ordered Sr0.5Ca0.5Cu (space group P63mc) by r²SCAN -> width of the hyperbolic range of photon energy 0.00 eV, chroma C* 20, lightness L* 86, redness a* -1, yellowness b* 20, least plasma energy over polarisations 4.15 eV